1. GaSnF7 in P21: r2SCAN meta-GGA r2SCAN high-frequency relative permittivity 2.36
2. lead(II) oxide in P4/nmm: r2SCAN meta-GGA r2SCAN high-frequency relative permittivity 5.55
3. rock-salt barium oxide: r2SCAN meta-GGA r2SCAN high-frequency relative permittivity 3.88; vs experimental value: electronic permittivity = 4 (square of refractive index)
4. NaBiS2 in Fd-3m: r2SCAN meta-GGA r2SCAN high-frequency relative permittivity 7.67